Computed values

Compound, Space group, Theory, Lowest zone-centre optic mode frequency (negative when imaginary) [1/cm]
Fr2KScCl6, Fm-3m, PET-MAD-S 1.6 (machine-learned potential), 30.68